{"formula": "bare monoclinic HfO2(-111)", "case": "surface O atom (bonded to Hf, and to C of the adsorbate; 0.5 Å above the adsorbate-free surface's top heavy atom) beside reacted CF2 (split into CF (on Hf and O) and F (on Hf)), coverage 0.76 per nm²", "xc": "r²SCAN ΔSCF on r²SCAN+rVV10 geometries", "remark": "its lab check passed, but had no case like this; other products may be lower", "EB(O 1s) (adsorbate-free surface E_vac = 0, calibrated to one experimental line) [eV]": 537.97, "binding energy offset of the oxygen 1s photoemission peak from the substrate's own peak [eV]": 2.49, "O 1s XPS shift due to initial-state effects, measured from the substrate's own peak [eV]": 1.41, "final-state contribution to the O 1s core-level shift relative to the substrate peak [eV]": 1.08}
{"formula": "low quartz (silica)", "case": "C-for-O substitution next to an interstitial Cu atom, net spin 1 μB at charge 0 and 0 μB at charge -1, in a metastable form at charge -1", "xc": "HISS + one-dimensional multiphonon theory with HSE06 coupling", "remark": "depends on where the coupling is taken; such values missed their lab check badly, and real capture can be far faster", "direct nonradiative multiphonon electron capture cross section at T = 300 K, initial charge state 0 [cm²]": 1.7e-19}
{"formula": "aq. reaction producing SiH3(OH) + SiF3(OH) from H2O + SiF3(SiH2OH)", "case": "undissociated molecules at 1 mol/L in pure water, no explicit solvent", "xc": "DLPNO-CCSD(T)/CBS//B3LYP-D4 plus ωB97M-V/SMD solvation", "remark": "checked against only a few measurements", "reaction free energy at 25 °C [kJ mol⁻¹]": -130.2}
{"formula": "BN", "sg": "F-43m", "case": "interstitial Zn, in the growth that favours it most, with chemical potentials relative to the elements of 0 eV for Zn", "xc": "r²SCAN with HSE06 band edges", "remark": "a lower state may be missing; not converged with the cell's size; not checked against measurements", "defect formation energy at the valence band maximum (q = -1) [eV]": 19.39}
{"formula": "interstitial O near the interface of amorphous Al2O3 on amorphous SiO2", "case": "4.7 Å into the amorphous Al2O3 from interface 1, bonded to 2 Al + 1 O at charge +1, bonded to 3 Al at charge -2, Fermi level at the VBM of amorphous Al2O3, against O2 molecules", "xc": "HSE", "remark": "one site in one model; includes a wider rearrangement of the stack; not checked against measurements", "ΔEf, charge state 0 [eV]": 0.51}
{"formula": "added Rh atom in a-GeS2", "case": "charge +1, mean over cells", "xc": "r²SCAN", "remark": "not checked against measurements; a learned potential made the glass; the guest binds to a flaw of the glass in some cells; the glass settles at the lowest site, which raises the barrier", "barrier to diffuse 10 Å from its lowest-energy site [eV]": 2.31}
{"formula": "anatase titanium dioxide", "sg": "I41/amd, no. 141", "case": "Cr-for-Ti substitution, net spin 2 μB at charge 0 and 3 μB at charge -1", "xc": "HISS + one-dimensional multiphonon theory with HSE06 coupling", "remark": "the carrier changes its orbital on the way; the host also self-traps holes; from an extrapolated curve; other routes probably dominate; such values missed their lab check badly, and real capture can be far faster", "hole capture cross section by direct multiphonon emission at 300 K for the defect in charge state -1 [cm²]": 9.5e-18}
{"formula": "amorphous phase of In-Ga-Zn-O with 2:1:3 cation stoichiometry", "case": "Zn atom (bonded to 3 O; to 4 O without the defect; 2.57 Å from the defect) at an O vacancy (charge +2; the missing O was bonded to 1 Ga and 3 Zn; nearest metals Zn at 2.2 Å, Ga at 2.2 Å, Zn at 2.2 Å, Zn at 2.6 Å and Ga at 3.2 Å)", "xc": "r²SCAN", "remark": "not checked against measurements; a learned potential made the glass; includes a lasting rearrangement of the glass; without the cell's charged background, about 0.2 eV higher per unit of positive charge; with the core hole its sign may differ", "initial-state ΔBE(Zn 1s) vs. the Zn mean in the defect-free film [eV]": 1.13, "initial-state Zn 1s core-level binding energy shift relative to the same atom in the defect-free structure [eV]": 0.90}
{"formula": "interstitial O near the interface of HfO2/SiO2 on Si(001)", "case": "2.7 Å into the amorphous SiO2 from interface 2, the first interface of SiO2 with HfO2, bonded to 2 Si at charge -1, bonded to 2 Si at charge -2, Fermi level at the VBM of Si, against O2 molecules", "xc": "r²SCAN", "remark": "one site in one model; its rebonding leaves an atom further out short of a bond; not converged with the cell's size; not checked against measurements", "ΔEf, charge state -1 [eV]": -3.35, "ΔEf, charge state -2 [eV]": -2.68}
{"formula": "rebonded SB steps on clean Si(001)-(2×1)", "case": "reaction Si3H8(g) → SiH(SiH3)2* + H* (dissociative adsorption) at two neighbouring rebonded atoms at a step's foot (bare Si and bare Si), 4.73 nm² cell", "xc": "rev-vdW-DF2//r²SCAN+rVV10", "remark": "r2SCAN+rVV10 missed its lab check on barriers; a structure isn't fully relaxed; its electronic state is in doubt; other bonds change too; the steps were kept buckled, though a level form with spins is lower in some methods", "reverse activation barrier, largest minimum-to-saddle rise [eV]": 1.91}
{"formula": "reaction Ni(CH2CHCH2)(Cp)* → Ni(CH2CHCH)(Cp)* + H* on Al/Ni-terminated NiAl(110) precovered with 12.8 Al per nm²", "case": "0.94 nm² cell", "xc": "harmonic transition-state theory on RPBE//rev-vdW-DF2", "remark": "the surface itself rearranges; may be too fast, as any rise to the separated fragments isn't counted", "log10(k1/s⁻¹), forward step, T = 200 °C": 3.4, "log10(k1/s⁻¹), forward step, T = 300 °C": 5.1, "log10(k1/s⁻¹), forward step, T = 400 °C": 6.2, "log10 of the reactive sticking coefficient at 300 °C": -7.4}
{"formula": "an N vacancy with added Cl near the interface of SiO2 on the polar faces of GaN", "case": "1.3 Å into the GaN from interface 1, the Ga face, (0001), of GaN against SiO2", "xc": "r²SCAN", "remark": "one site in one model; the defect moves or rebonds away from this site; includes a wider rearrangement of the stack; a lower state of another sort isn't counted; its rebonding leaves an atom further out short of a bond; not checked against measurements", "binding energy with respect to free atomic chlorine (positive if favorable) for a Fermi level at the GaN valence band edge [eV]": 1.23, "energy released on binding a free Cl atom with the Fermi level in the middle of the GaN band gap [eV]": 2.41}
{"formula": "aqueous reaction Si(OH)3-CH3 + H2O (Si–C cleavage, low-k organosilicate cluster model)", "case": "1 further explicit water, in pure water, direct path with no adduct", "xc": "PBE0-D3(BJ)/SMD//B3LYP-D4", "remark": "this method missed its lab check", "G_rel of the reactant complex (RC) at 25 °C, with the infinitely separated reactants set to zero [kJ mol⁻¹]": 10.7, "Gibbs free energy of the TS relative to separated reactants, Si-O formation with Si-C cleavage and H transfer, at 25 °C [kJ mol⁻¹]": 199.2, "G_rel of the product complex (25 °C, reference: infinitely separated reactants) [kJ mol⁻¹]": -68.7}
{"formula": "Ir boundary self-diffusion along the Σ5 (210)[001] symmetrical tilt GB in fcc Ir", "xc": "GGA-PBEsol", "remark": "the same calculation in r2SCAN missed its lab check", "diffusion barrier of the Ir vacancy along [001] [eV]": 1.36, "diffusion barrier of the Ir vacancy along [1-20] [eV]": 1.76, "Em(Ir_i) along [001], self-interstitial [eV]": 1.17, "Em(Ir_i) along [1-20], self-interstitial [eV]": 1.68}
{"formula": "a-In-Ga-O (cation ratio In:Ga = 2:1)", "case": "Ga atom (bonded to 4 O at 1.83 to 1.89 Å), defect-free, quenched sample 7", "xc": "r²SCAN with semicore states", "remark": "such values missed their lab check; a learned potential made the glass; the sign means little, as η is near 1", "⁷¹Ga quadrupole coupling C_Q (eQV_zz/h) [MHz]": 14.8}
{"formula": "pristine Mo(110)", "case": "band of the symmetric Mo-C stretch of CH bonded to two C and two Mo (mixed with the Mo-C stretch of CH bonded to two C and Mo; skeletal bend at CH bonded to two C and two Mo; one mode per cell) at the reacting site before the step C5H5* → C5H4* + H* (earlier: Cp is adsorbed alone), 1.1 nm² cell", "xc": "r²SCAN+rVV10", "remark": "not checked against measurements", "IIR per cell (E ⊥ surface) [km/mol]": 0.1}
{"formula": "gas-phase ligand-exchange TS for ReF6 + AlCl3 → ReClF5 + AlCl2F", "case": "doublet path, step 1 of 2", "xc": "ωB97X-D3(BJ)", "distance between the Al and F atoms that become bonded in the reaction [angstrom]": 1.90, "Mayer bond order of the Al–F bond formed in the reaction": 0.45}
{"formula": "bare α-Al2O3(1-102)", "case": "recoil ejection of O from the surface, kick along the outward normal to the O atom, which has 4 O-Al bonds to the surface and lies 0.92 Å below the highest atom, 1.22 nm² cell at 0 K, one trajectory after a recoil of 13.66 eV", "xc": "r²SCAN molecular dynamics", "potential energy gain after 42.47 fs [eV]": 10.21, "potential energy gain after 54.51 fs [eV]": 11.43, "potential energy gain after 67 fs [eV]": 11.84, "potential energy gain after 84.7 fs [eV]": 12.28, "potential energy gain after 105.7 fs [eV]": 12.14}
{"formula": "gas-phase ligand-exchange reaction YCl3 + SiH2Cl2 → YHCl2 + SiHCl3", "xc": "PW6B95-D3(BJ)//ωB97X-D3(BJ)", "remark": "not checked against measurements", "heat of reaction ΔH at 298 K [kJ mol⁻¹]": 139.7}
{"formula": "N2 molecule at an interstitial site in amorphous InGaZnO with an In:Ga:Zn ratio of 3:2:1", "case": "at a site beside a void where it rests at charge 0 as an N2 molecule, with N bonded to no metal, and N bonded to no metal, Fermi level at the conduction band minimum, against N2 gas", "xc": "r²SCAN", "remark": "a learned potential made the glass; not checked against measurements; without dispersion; one site in one model; includes a lasting rearrangement of the glass", "ΔEf (charge 0) [eV]": 1.23}
{"formula": "HZO (HfZrO4)", "sg": "Pc, no. 7", "case": "Al-for-Hf substitution next to a Ga-for-Hf substitution, polar orthorhombic phase, Hf and Zr in alternate (001) planes, charge -1, spin 1/2, about C1 symmetry, nucleus: Zr with 7 O at 2.05 to 2.34 Å, 3.5 Å from the atom with the most spin", "xc": "DD-PBE0 on HSE06 geometries", "remark": "this charge is never the stable one; the isotropic part is numerically unsure by about 3 MHz; the isotropic part lacks core polarization", "⁹¹Zr Fermi contact term A_iso [MHz]": 3.11}
{"formula": "hydroxylated monoclinic ZrO2 (-111) facet with 4.5 μ-OH groups per nm²", "case": "N atom (in C7H12NZr; bonded to 2 C and Zr, and to Zr of the surface) of the adsorbed product of the step O-Zr(C5H5)(NMe2)2* → O-ZrH(C5H5)(NMe2)* + MeN=CH2 (earlier: ZrCp(NMe2)3 binds at O-H and loses NMe2 as HNMe2), coverage 0.75 per nm²", "xc": "HSE06 ΔSCF on r²SCAN+rVV10 geometries", "remark": "not checked against measurements; the product may have lower forms", "ΔEB(N 1s) referenced to the mean of 3 N atoms bonded to 2 C and Zr in gas-phase CpZr(NMe2)3 [eV]": -0.16}
{"formula": "bare Ge(100), with buckled dimers (p(2×2))", "case": "C atom (in C2H5; bonded to 3 H and C) of reacted GaEt3 (split into C4H10Ga (on Ge) and C2H5 (on Ge)), coverage 0.78 per nm²", "xc": "r²SCAN on r²SCAN+rVV10 geometries", "remark": "other products may be lower", "ground-state Bader charge of C [e]": 0.01, "Bader atomic charge q(C) in the core-hole final state, hole charge counted [e]": -1.10, "screening electrons gained by the adsorbate with the core hole (Bader count, which overstates charge transfer)": 0.21}
{"formula": "outward diffusion of C at the Ru(10-11) surface", "case": "1.5 C atoms/nm², from its most stable site up to 2.15 Å deep to that on the surface", "xc": "r²SCAN+rVV10 on rescaled rev-vdW-DF2 geometries", "remark": "the same calculation in rev-vdW-DF2 missed its lab check", "overall ΔE‡ (no ZPE correction) [eV]": 0.00}